- Ru (P63/mmc), free-standing 1.17 nm thick (10-10) film, 10 atomic layers, both faces Ru-terminated and cut 0.78 Å above the next layer, with 8.7 H atoms/nm² adsorbed in an ordered layer on the top face: RPBE on rescaled r²SCAN geometries (remark: this method missed its lab check on elements' work functions) work function Φ averaged over both faces 4.83 eV
- zinc-blende SiGe (F-43m, #216), (V<sub>Ge</sub> + V<sub>Ge</sub>) complex, ordered-alloy cell, N↑ − N↓ equivalent to 0 μB with defect charge 0 and 1 μB with defect charge -1: HISS + one-dimensional multiphonon theory with HSE06 coupling (remark: the same atoms are lower as another defect; the spin is unsure; may be a broken-symmetry spin state; from an extrapolated curve; other routes probably dominate; such values missed their lab check badly, and real capture can be far faster) direct multiphonon hole capture cross-section at 300 K, charge state -1 3.6e-16 cm²
- hafnium zirconate (HfZrO<sub>4</sub>) (Pc, #7), (Al<sub>Hf</sub> + W<sub>Hf</sub>) complex, polar orthorhombic phase, Hf and Zr in alternate (001) planes, charge -2, spin 3/2, about C1 symmetry, nucleus: Al with 6 O at 1.87 to 2.12 Å, part of the defect, 3.71 Å from the atom with the most spin: HSE06 ²⁷Al quadrupolar coupling constant -7.23 MHz, EFG asymmetry (V<sub>xx</sub> − V<sub>yy</sub>)/V<sub>zz</sub> 0.47, ∫(ρ↑ − ρ↓) dV over the atom's Voronoi cell 0.002 electrons, s contribution to the site's PAW-sphere spin magnetisation 0.001 electrons, PAW-sphere p spin population of the atom 0.001 electrons
- theta-Al2O3 (C2/m), Mg on Al's site next to Si on Al's site, charge -1, spin 1/2, on the Al site with 4 O at a mean 1.77 Å and the Al site with 6 O at a mean 1.93 Å, about C1 symmetry, nucleus: Al with 6 O at 1.82 to 2.05 Å, 3.31 Å from the atom with the most spin: PBEsol on HSE06 geometries (remark: this charge is never the stable one) ²⁷Al quadrupolar coupling constant 2.28 MHz, ∫(ρ↑ − ρ↓) dV over the atom's Voronoi cell 0.018 electrons